{"formula": "BaPb2Ta2O8", "sg": "R3m", "xc": "r2SCAN", "V/N [Å³ per atom]": 17}
{"formula": "Pt6GaGe", "sg": "I-42m", "case": "-1.6% biaxial strain in the (001) plane", "xc": "HISS+SOC", "electronic density of states near the Fermi level (within about 0.2 eV) [states/eV per atom]": 0.451}
{"formula": "Fe2ZrSn2", "sg": "I4/mmm", "xc": "r2SCAN", "computed energy gap [eV]": 0.0}
{"formula": "UPtIn", "sg": "P-62m", "case": "+4.5% biaxial strain in the (10-10) plane", "xc": "LDA", "computed energy gap [eV]": 0.0}